{"formula": "polar o-phase of Hf0.5Zr0.5O2 (Pca2₁)", "case": "(101) epitaxial film, -2% biaxial strain, alloy modeled by one Hf16Zr16O64 SQS, polarization reversal of 32 formula units along the lowest path found without constraints", "xc": "HSE06 on r2SCAN+rVV10 geometries", "remark": "not checked against measurements", "energy barrier for polarization reversal [meV per formula unit]": 17.2}